Computed values

| Compound | Space group | Case | Method | Result |
|---|---|---|---|---|
| hafnium germanate | I41/amd | - | fully quasi-harmonic phonons in HSE06 (with r2SCAN's k-mesh correction) | mean linear thermal expansion at 300 K in the full quasi-harmonic approximation by HSE06 2.9 10⁻⁶/K |
| Nd7Ba2P6 | C2/m | - | r2SCAN+rVV10 | density 5.25 g/cm³; energy above competing phases 24 meV/atom; states at Fermi level 0.37 per eV per atom |
| BaTeF6 | P21 | gap: G0W0 | the Bethe-Salpeter equation (on r2SCAN's bands, from G0W0's gap) | calculated photon energy of the first bright exciton (counted from G0W0's gap) 6.14 eV |
| TiSn5O12 | P-421m | (110) surface | r2SCAN | surface energy 1.16 J/m² |